Computed values

Within GW (G0W0 from r2SCAN), KSeO2F (P21/m) (-0.8% uniaxial strain along [100]) is found to have a calculated electronic band gap of 7.1 eV.
Within HSE06 hybrid DFT, SnSi4C5 (P3m1) is found to have a calculated electronic band gap of 1.4 eV.
BaCaS2 (R-3m) was studied in HSE06 hybrid DFT, where its calculated electronic band gap equals 3.1 eV.
Within HSE06 hybrid DFT, Mn6N (P-31m) (+0.8% biaxial strain in the (0001) plane) is found to have a calculated electronic band gap of 0.0 eV.
Within HSE06 hybrid DFT, scheelite WCaO4 is found to have a calculated electronic band gap of 5.7 eV.
Within r2SCAN+rVV10, SnSb2Te4 (R-3m) (+2.4% biaxial strain in the (0001) plane, other dimensions held) is found to have a calculated electronic band gap of 0.4 eV.
Y4Hf3ZrBi4 (C2/m) was studied in HISS, where its calculated electronic band gap equals 0.0 eV.
Within HSE06 hybrid DFT, Ta2Nb2CN (P3m1) (+2% biaxial strain in the (0001) plane, other dimensions held) is found to have a calculated electronic band gap of 0.0 eV.
Within r2SCAN meta-GGA, Sc2Ir (I4/mmm) is found to have a calculated electronic band gap of 0.0 eV.
Within HISS, SnO (Pmn21) (+0.75% shear strain between [100] and [010]) is found to have a calculated electronic band gap of 2.4 eV. As measured, unstrained SnO (P4/nmm) has a band gap of 0.7 eV (indirect, approximate).
Within HSE06+D3, YHBr2 (P6_3/mmc) (-1.2% biaxial strain in the (0001) plane) is found to have a calculated electronic band gap of 4.7 eV.
Within DD-RSH-CAM, β-SrCN2 (R-3m) is found to have a calculated electronic band gap of 5.8 eV.